First-principles data

With transition-state theory on RPBE//r²SCAN+rVV10, we obtain for the reaction Si2H6(g) + H* → Si2H5* + H2(g) (exchange with a surface group; the molecule's Si atom gives one of its own H atoms to the leaving group, and takes the surface's) at a surface Ge atom on (111) face of germanium capped with hydrogen atoms (surface supercell of 1.25 nm²) (remark: not checked against measurements) a log10 of the rate in s⁻¹ per unoccupied site for gas-phase reactant at 1 Torr crossing the barrier at 300 °C of -15.5, a log10 of the rate in s⁻¹ per unoccupied site for gas-phase reactant at 1 Torr crossing the barrier at 400 °C of -12.5 and a log10 of the rate in s⁻¹ per unoccupied site for gas-phase reactant at 1 Torr crossing the barrier at 500 °C of -10.3.
Calculations on the etch step (*Si)(*SiH)2SiH + HBr(g) → (*Si)(*SiH)2SiBr + H2(g) (HBr replacing H) on Si(110), with one H on each top Si atom (1.25 nm² cell) with transition-state theory on rev-vdW-DF2//r²SCAN+rVV10 (remark: r2SCAN+rVV10 missed its lab check on barriers) yield a log10 of the forward rate per vacant site (s⁻¹) from the gas at a reactant partial pressure of 1 Torr and 25 °C of -13.4, a log10 of the forward rate per vacant site (s⁻¹) from the gas at a reactant partial pressure of 1 Torr and 250 °C of -6.2, a log10 of the forward rate per vacant site (s⁻¹) from the gas at a reactant partial pressure of 1 Torr and 600 °C of -2.2 and a base-10 logarithm of the first-order rate constant in s⁻¹ for reaction of the adsorbed reactant at 25 °C of -6.1.
With transition-state theory on RPBE//r²SCAN+rVV10, we obtain for the etch step (*O)2SiF2 + CH3F(g) → (*O)SiF3 + *OCH3 (CH3F breaking the Si-O back bond) on (0001)-oriented α-quartz (SiO2) with 9.7 × 10¹⁴ geminal surface hydroxyls per cm² (in-plane cell area of 1.44 nm²) (remark: r2SCAN+rVV10 missed its lab check on barriers) a log10 of the forward rate per vacant site (s⁻¹) from the gas at a reactant partial pressure of 1 Torr and 25 °C of -62.5, a log10 of the forward rate per vacant site (s⁻¹) from the gas at a reactant partial pressure of 1 Torr and 250 °C of -35.1 and a log10 of the forward rate per vacant site (s⁻¹) from the gas at a reactant partial pressure of 1 Torr and 600 °C of -20.3.
Calculations on the ligand transfer F* + SiCl2(CH3)2 → Cl* + SiFCl(CH3)2, which hands Cl to a top Sn atom (originally bonded to 6 F) on SnF4(001) (1.65 nm² cell) with transition-state theory on r²SCAN+rVV10 (remark: this method missed its lab check on barriers; a higher saddle may lie on the way) yield a base-10 logarithm of the forward rate per unoccupied site in s⁻¹, from the gas at 1 Torr, 150 °C of -5.2, a base-10 logarithm of the forward rate per unoccupied site in s⁻¹, from the gas at 1 Torr, 250 °C of -4.3, a base-10 logarithm of the forward rate per unoccupied site in s⁻¹, from the gas at 1 Torr, 350 °C of -3.6, a log10 of the first-order rate constant in s⁻¹ for reaction of the adsorbed reactant at 150 °C of 4.1, a log10 of the first-order rate constant in s⁻¹ for reaction of the adsorbed reactant at 250 °C of 5.8 and a log10 of the first-order rate constant in s⁻¹ for reaction of the adsorbed reactant at 350 °C of 6.9.
With transition-state theory on RPBE//r²SCAN+rVV10, we obtain for the reaction SiH4(g) + Cl* → H* + SiH3Cl(g) (exchange with a surface group; the two bonds swap partners) at a surface Si atom on Cl-covered Si0.75Ge0.25(001)-2×1, strained to the lattice of Si (−1.0%) (2.36 nm² cell) (remark: not checked against measurements; one random arrangement of the alloy) a log10 of the rate in s⁻¹ per unoccupied site for gas-phase reactant at 1 Torr crossing the barrier at 400 °C of -13.3, a log10 of the rate in s⁻¹ per unoccupied site for gas-phase reactant at 1 Torr crossing the barrier at 600 °C of -9.5, a log10 of the rate in s⁻¹ per unoccupied site for gas-phase reactant at 1 Torr crossing the barrier at 800 °C of -7.1 and a log10 of the rate in s⁻¹ per unoccupied site for gas-phase reactant at 1 Torr crossing the barrier at 1000 °C of -5.4.
With transition-state theory on RPBE//r²SCAN+rVV10, we obtain for the reaction GeH4(g) + Cl* → H* + GeH3Cl(g) (exchange with a surface group; the two bonds swap partners) at a surface Ge atom next to Ge on Cl-covered Si(001)-2×1 (2.36 nm² cell) (remark: not checked against measurements) a log10 of the rate in s⁻¹ per unoccupied site for gas-phase reactant at 1 Torr crossing the barrier at 400 °C of -13.1, a log10 of the rate in s⁻¹ per unoccupied site for gas-phase reactant at 1 Torr crossing the barrier at 600 °C of -9.4, a log10 of the rate in s⁻¹ per unoccupied site for gas-phase reactant at 1 Torr crossing the barrier at 800 °C of -7.0 and a log10 of the rate in s⁻¹ per unoccupied site for gas-phase reactant at 1 Torr crossing the barrier at 1000 °C of -5.4.
With transition-state theory on rev-vdW-DF2//r²SCAN+rVV10, we obtain for the reaction N-H* + SiMe3Cl → N-SiMe3* + HCl (first ligand exchange) on β-Si3N4(0001) with 6.0 surface NH2 and 6.0 surface NH species per square nanometre (surface supercell of 1.50 nm²) (remark: r2SCAN+rVV10 missed its lab check on barriers) a log10 of the rate in s⁻¹ per unoccupied site for gas-phase reactant at 1 Torr crossing the barrier at 100 °C of -8.9, a log10 of the rate in s⁻¹ per unoccupied site for gas-phase reactant at 1 Torr crossing the barrier at 200 °C of -7.2, a log10 of the rate in s⁻¹ per unoccupied site for gas-phase reactant at 1 Torr crossing the barrier at 300 °C of -6.0, a log10 of the rate in s⁻¹ per unoccupied site for gas-phase reactant at 1 Torr crossing the barrier at 400 °C of -5.2, a log₁₀ of the first-order rate constant for reaction from the adsorbed state, in s⁻¹, at 100 °C of -1.9 and a log₁₀ of the first-order rate constant for reaction from the adsorbed state, in s⁻¹, at 200 °C of 0.8.
Calculations on the reaction SiH4(g) → SiH3* + H* (dissociative adsorption) at the two atoms of one dimer (bare Si and bare Si) on bare Si(001)-2×1 surface with one C atom occupying the closest equivalent top-layer position that has no bond to the site (surface supercell of 2.36 nm²) with transition-state theory on RPBE//r²SCAN+rVV10 (remark: r2SCAN+rVV10 missed its lab check on barriers) yield a log10 of the rate in s⁻¹ per unoccupied site for gas-phase reactant at 1 Torr crossing the barrier at 400 °C of 0.6, a log10 of the rate in s⁻¹ per unoccupied site for gas-phase reactant at 1 Torr crossing the barrier at 600 °C of 1.1, a log10 of the rate in s⁻¹ per unoccupied site for gas-phase reactant at 1 Torr crossing the barrier at 800 °C of 1.5 and a log10 of the rate in s⁻¹ per unoccupied site for gas-phase reactant at 1 Torr crossing the barrier at 1000 °C of 1.8.
With transition-state theory on r²SCAN+rVV10, we obtain for the ligand transfer F* + HCl → Cl* + HF, which hands Cl to the added Hf atom (originally bonded to 6 F) on HfF4 (100) with one HfF4 unit added (cell area 1.52 nm²) (remark: this method missed its lab check on barriers; the products lie above the transition state) a base-10 logarithm of the forward rate per unoccupied site in s⁻¹, from the gas at 1 Torr, 150 °C of 4.5, a base-10 logarithm of the forward rate per unoccupied site in s⁻¹, from the gas at 1 Torr, 250 °C of 4.1, a base-10 logarithm of the forward rate per unoccupied site in s⁻¹, from the gas at 1 Torr, 350 °C of 3.8, a log10 of the first-order rate constant in s⁻¹ for reaction of the adsorbed reactant at 150 °C of 8.5, a log10 of the first-order rate constant in s⁻¹ for reaction of the adsorbed reactant at 250 °C of 9.4 and a log10 of the first-order rate constant in s⁻¹ for reaction of the adsorbed reactant at 350 °C of 10.0.
With transition-state theory on r²SCAN+rVV10, we obtain for the etch step CH3Cl(g) → CH3 (on 1 O) + Cl (on 1 Hf) (CH3Cl breaking its C-Cl bond) on bare m-HfO2(-111) surface (cell area 1.31 nm²) (remark: not checked against measurements) a base-10 logarithm of the forward rate per unoccupied site in s⁻¹, from the gas at 1 Torr, 250 °C of -3.5, a base-10 logarithm of the forward rate per unoccupied site in s⁻¹, from the gas at 1 Torr, 600 °C of -1.3, a log10 of the first-order rate constant in s⁻¹ for reaction of the adsorbed reactant at 25 °C of -8.9, a log10 of the first-order rate constant in s⁻¹ for reaction of the adsorbed reactant at 250 °C of 0.3 and a log10 of the first-order rate constant in s⁻¹ for reaction of the adsorbed reactant at 600 °C of 5.3.
With transition-state theory on rev-vdW-DF2//r²SCAN+rVV10, we obtain for the reaction O-SnMe(NMe2)2* + H2O → O-SnMe(NMe2)(OH)* + HNMe2 (co-reactant's ligand exchange; following O-H* + SnMe(NMe2)3 → O-SnMe(NMe2)2* + HNMe2; the grafted Sn is bonded to two O of the surface) on amorphous InGaZnO4 with 6.9 OH per nm² (1.16 nm² cell) (remark: r2SCAN+rVV10 missed its lab check on barriers; a higher saddle may lie on the way; one patch of a glass that a learned potential made) a log10 of the rate in s⁻¹ per unoccupied site for gas-phase reactant at 1 Torr crossing the barrier at 200 °C of 4.8, a log10 of the rate in s⁻¹ per unoccupied site for gas-phase reactant at 1 Torr crossing the barrier at 300 °C of 4.3, a log10 of the rate in s⁻¹ per unoccupied site for gas-phase reactant at 1 Torr crossing the barrier at 400 °C of 3.9, a log₁₀ of the first-order rate constant for reaction from the adsorbed state, in s⁻¹, at 100 °C of 5.5, a log₁₀ of the first-order rate constant for reaction from the adsorbed state, in s⁻¹, at 200 °C of 6.9 and a log₁₀ of the first-order rate constant for reaction from the adsorbed state, in s⁻¹, at 300 °C of 7.8.
With transition-state theory on rev-vdW-DF2//r²SCAN+rVV10, we obtain for the reaction O-GaMe2* + H2O → O-GaMe(OH)* + CH4 (co-reactant's ligand exchange; following O-H* + GaMe3 → O-GaMe2* + CH4; the grafted Ga is bonded to one O and one OH of the surface) on hydroxylated bixbyite In2O3(111) (3.4 bridging OH nm⁻²) (surface supercell of 1.78 nm²) (remark: r2SCAN+rVV10 missed its lab check on barriers; the barrier may be largely the molecule's release from another site) a log10 of the rate in s⁻¹ per unoccupied site for gas-phase reactant at 1 Torr crossing the barrier at 200 °C of -1.1, a log10 of the rate in s⁻¹ per unoccupied site for gas-phase reactant at 1 Torr crossing the barrier at 300 °C of -0.5, a log10 of the rate in s⁻¹ per unoccupied site for gas-phase reactant at 1 Torr crossing the barrier at 400 °C of 0.0, a log₁₀ of the first-order rate constant for reaction from the adsorbed state, in s⁻¹, at 100 °C of -2.4, a log₁₀ of the first-order rate constant for reaction from the adsorbed state, in s⁻¹, at 200 °C of 1.0 and a log₁₀ of the first-order rate constant for reaction from the adsorbed state, in s⁻¹, at 300 °C of 3.3.